Calculations on Bi<sub>2</sub>Fe<sub>4</sub>O<sub>9</sub> (space group Pbam) with PBE0 yield a formation energy of -1.57 eV per atom.